DFT results

With r2SCAN + Boltzmann transport, we obtain for the clean, flat (101) facet of MnP-structured NiSi with Ni termination ((Si) subsurface layer 0.21 Å below the top layer as cut, p(1×1) cell) (remark: this method missed its lab check on pure metals) a diffuseness 1 - p of electron scattering (share of drift momentum lost, 0 if specular) of 0.488, an added resistivity times thickness per surface of a thick film (averaged over current directions) of 13.13 μΩ cm nm, an added resistivity times thickness per surface of a thick film (current along [010]) of 10.97 μΩ cm nm, an added resistivity times thickness per surface of a thick film (current along [10-1]) of 15.29 μΩ cm nm, a diffuseness 1 - p of electron scattering (share of drift momentum lost, 0 if specular) (before relaxation) of 0.526 and an added resistivity times thickness per surface of a thick film (if it were fully diffuse) of 26.90 μΩ cm nm.

With PBEsol + Boltzmann transport, we obtain for bcc Mo(321) with a flat, clean surface (primitive surface cell) (remark: the same calculation in r2SCAN missed its lab check) a diffuseness 1 - p of electron scattering (share of drift momentum lost, 0 if specular) of 0.599, an added resistivity times thickness per surface of a thick film (averaged over current directions) of 6.58 μΩ cm nm, an added resistivity times thickness per surface of a thick film (current along [1-1-1]) of 4.22 μΩ cm nm, an added resistivity times thickness per surface of a thick film (current along [1-45]) of 8.93 μΩ cm nm, a diffuseness 1 - p of electron scattering (share of drift momentum lost, 0 if specular) (before relaxation) of 0.592 and an added resistivity times thickness per surface of a thick film (if it were fully diffuse) of 10.97 μΩ cm nm.

With r2SCAN + Boltzmann transport, we obtain for hcp Ru(10-10) with a flat, clean surface (cut with its top layer 0.78 Å above the next, primitive surface cell) (remark: this method missed its lab check) a diffuseness 1 - p of electron scattering (share of drift momentum lost, 0 if specular) of 0.440, an added resistivity times thickness per surface of a thick film (averaged over current directions) of 2.98 μΩ cm nm, an added resistivity times thickness per surface of a thick film (current along [1-210]) of 3.23 μΩ cm nm, an added resistivity times thickness per surface of a thick film (current along [0001]) of 2.73 μΩ cm nm, a diffuseness 1 - p of electron scattering (share of drift momentum lost, 0 if specular) (before relaxation) of 0.380 and an added resistivity times thickness per surface of a thick film (if it were fully diffuse) of 6.76 μΩ cm nm.

Calculations on Al-terminated θ-CuAl2(001) roughened by 0.5 monolayer of its own atoms on random lattice sites (arithmetic mean, n = 2 samples, simulation cell 144 Å² in area) with PBEsol + Boltzmann transport (remark: the same calculation in r2SCAN missed its lab check on pure metals) yield a diffuseness 1 - p of electron scattering (share of drift momentum lost, 0 if specular) of 0.733 and an added resistivity times thickness per surface of a thick film of 13.91 μΩ cm nm.

With LAK + Boltzmann transport, we obtain for C54 TiSi2(001) with one adsorbed N atom per cell (157 Å² surface cell, with a the shortest axis and c the longest) (remark: the same calculation in r2SCAN missed its lab check on pure metals; the bare face reconstructs in this cell) a diffuseness 1 - p of electron scattering (share of drift momentum lost, 0 if specular) of 0.412, an added resistivity times thickness per surface of a thick film (averaged over current directions) of 6.75 μΩ cm nm, an added resistivity times thickness per surface of a thick film (current along [100]) of 6.49 μΩ cm nm, an added resistivity times thickness per surface of a thick film (current along [010]) of 7.02 μΩ cm nm, a diffuse-scattering cross-section per defect of 22.7 Å² and a rise in resistivity times thickness over the clean surface's, scaled to one defect per nm² of 3.71 μΩ cm nm.

Calculations on N adatom on Si-terminated CoSi₂(100) (fluorite structure), one per surface cell (slab supercell with a 113 Å² surface area per side) with LAK + Boltzmann transport (remark: the same calculation in r2SCAN missed its lab check on pure metals; the bare face reconstructs in this cell; includes a change of the whole surface's reconstruction) yield a diffuseness 1 - p of electron scattering (share of drift momentum lost, 0 if specular) of 0.566, an added resistivity times thickness per surface of a thick film of 9.21 μΩ cm nm, a diffuse-scattering cross-section per defect of -8.5 Å² and a rise in resistivity times thickness over the clean surface's, scaled to one defect per nm² of -1.38 μΩ cm nm.

Calculations on fcc Rh(110) with a single O adatom per supercell (slab supercell with a 123 Å² surface area per side) with r2SCAN + Boltzmann transport (remark: this method missed its lab check) yield a diffuseness 1 - p of electron scattering (share of drift momentum lost, 0 if specular) of 0.596, an added resistivity times thickness per surface of a thick film (averaged over current directions) of 3.56 μΩ cm nm, an added resistivity times thickness per surface of a thick film (current along [1-10]) of 2.92 μΩ cm nm, an added resistivity times thickness per surface of a thick film (current along [001]) of 4.21 μΩ cm nm, a diffuse-scattering cross-section per defect of 10.9 Å² and a rise in resistivity times thickness over the clean surface's, scaled to one defect per nm² of 0.65 μΩ cm nm.

Calculations on clean and atomically smooth fcc Ir(110) surface (slab supercell with a 125 Å² surface area per side) with r2SCAN + Boltzmann transport (remark: this method missed its lab check) yield a diffuseness 1 - p of electron scattering (share of drift momentum lost, 0 if specular) of 0.477, an added resistivity times thickness per surface of a thick film (averaged over current directions) of 3.33 μΩ cm nm, an added resistivity times thickness per surface of a thick film (current along [1-10]) of 2.33 μΩ cm nm, an added resistivity times thickness per surface of a thick film (current along [001]) of 4.33 μΩ cm nm, a diffuseness 1 - p of electron scattering (share of drift momentum lost, 0 if specular) (before relaxation) of 0.457 and an added resistivity times thickness per surface of a thick film (if it were fully diffuse) of 6.99 μΩ cm nm.

Calculations on CsCl-type IrAl(110) with an ordered adlayer of one O atom per primitive surface cell (primitive 2D unit cell of the surface) with PBEsol + Boltzmann transport (remark: the same calculation in r2SCAN missed its lab check on pure metals; the layer's order was imposed; the layer has no moiré or disorder to scatter from) yield a diffuseness 1 - p of electron scattering (share of drift momentum lost, 0 if specular) of 0.346, an added resistivity times thickness per surface of a thick film (averaged over current directions) of 14.13 μΩ cm nm, an added resistivity times thickness per surface of a thick film (current along [001]) of 1.22 μΩ cm nm and an added resistivity times thickness per surface of a thick film (current along [1-10]) of 27.46 μΩ cm nm.

Calculations on fcc Cu(111) with one surface Cu vacancy per cell (slab supercell with a 89 Å² surface area per side) with LAK + Boltzmann transport (remark: the same calculation in r2SCAN missed its lab check) yield a diffuseness 1 - p of electron scattering (share of drift momentum lost, 0 if specular) of 0.322, an added resistivity times thickness per surface of a thick film of 3.78 μΩ cm nm, a diffuse-scattering cross-section per defect of 10.5 Å² and a rise in resistivity times thickness over the clean surface's, scaled to one defect per nm² of 1.23 μΩ cm nm.

With r2SCAN + Boltzmann transport, we obtain for bcc W(110) surface with one Ru adatom per surface cell (slab supercell with a 114 Å² surface area per side) (remark: this method missed its lab check) a diffuseness 1 - p of electron scattering (share of drift momentum lost, 0 if specular) of 0.295, an added resistivity times thickness per surface of a thick film (averaged over current directions) of 4.29 μΩ cm nm, an added resistivity times thickness per surface of a thick film (current along [001]) of 5.16 μΩ cm nm, an added resistivity times thickness per surface of a thick film (current along [1-10]) of 3.42 μΩ cm nm, a diffuse-scattering cross-section per defect of 28.9 Å² and a rise in resistivity times thickness over the clean surface's, scaled to one defect per nm² of 4.20 μΩ cm nm.

Calculations on Al-terminated CsCl-type NiAl(100) roughened by a two-layer-high mound of about one monolayer of its own atoms (slab supercell with a 131 Å² surface area per side) with PBEsol + Boltzmann transport (remark: the same calculation in r2SCAN missed its lab check on pure metals) yield a diffuseness 1 - p of electron scattering (share of drift momentum lost, 0 if specular) of 0.836 and an added resistivity times thickness per surface of a thick film of 9.58 μΩ cm nm.